First-principles data

Formula & System & Theory & Remark & Result \\
\hline
the reaction Ru(EtCp)2* → Ru(cyclo[C(CH2CH3)CCHCHCH])(EtCp)* + H* on Ru(10-15) precovered with 11.8 H per nm² & 1.69 nm² cell & optB88-vdW//rev-vdW-DF2 & the same calculation in rev-vdW-DF2 missed its lab check on clean surfaces' barriers & energy of the transition state relative to the gas-phase reactant -0.52 eV; energy of the transition state less that on the clean surface, both relative to the gas 1.89 eV \\
reaction Mo(PhMe)2* → Mo(cyclo[C(CH2)CHCHCHCHCH])(PhMe)* + H* on Mo(110) precovered with 9.1 NH per nm² & cell cross-section 1.75 nm^2 & optB88-vdW//rev-vdW-DF2 & the same calculation in rev-vdW-DF2 missed its lab check on clean surfaces' barriers; the layer has a lower arrangement that the search missed; the barrier may be too high, as the path starts above the reactants' lowest state; the layer rearranges into a higher form than its reference, and a lower one may exist; any barrier to entering the layer is left out & energy of the transition state relative to the gas-phase reactant 0.17 eV \\
reaction Ir(EtCp)(chd)* → Ir(cyclo[CH2CHCHCHCHCH])(EtCp)* + H* on Ir(111) precovered with 5.6 CO per nm² & 1.61 nm² cell, chd: 1,3-cyclohexadiene & rev-vdW-DF2 & this method missed its lab check on clean surfaces' barriers; any barrier to entering the layer is left out & energy of the transition state relative to the gas-phase reactant -0.63 eV \\